When an In atom (bonded to 6 O; 2.68 Å from the defect) at interstitial H (charge +1; as a hydroxyl; nearest metals In at 2.6 Å, In at 2.7 Å, In at 2.7 Å, Zn at 2.7 Å and Zn at 3.6 Å) in InGaZnO4 in a low-density amorphous state at 5.24 g/cm³ is calculated with r2SCAN (remark: such values missed their lab check, which had only other elements; a learned potential made the glass), the quadrupole coupling C_Q of ¹¹⁵In is -50 MHz and the field-gradient asymmetry η is 0.68.